Simulation summary

Q: What does a mean-field microkinetic model on RPBE//rev-vdW-DF2 (worse than guessing on published processes) give for thermal atomic layer deposition of Ru on Ru(0001) using CpRu(CO)2Et and CH3CH2OH (doses: 10 Pa for 2 s then 100 Pa for 10 s, with 5 s purges) (remark: this model missed its lab check; the model has no sink for the precursor's carbon, so any that stays limits growth; no growth of Ru, with solid C favoured; that may be false, as this functional puts deposition too far uphill)?
A: The net Ru GPC at 300 °C is 0.00 atoms/nm² and the net Ru GPC at 400 °C is 0.00 atoms/nm².

Task: estimate the a mean-field microkinetic model on RPBE//rev-vdW-DF2 (worse than guessing on published processes) result for thermal ALD of RuSi on Ru/Si-terminated CsCl-type RuSi(110) from RuCl4, then SiH3Cl (doses: 10 Pa for 2 s then 100 Pa for 10 s, with 5 s purges) (remark: this model missed its lab check; growth from the precursor alone may be false; some by-products' volatility is assumed; self-limited growth, off the film's composition).
Answer: net Ru GPC at 100 °C 3.3 atoms/nm² and net Si GPC at 100 °C 5.0 atoms/nm²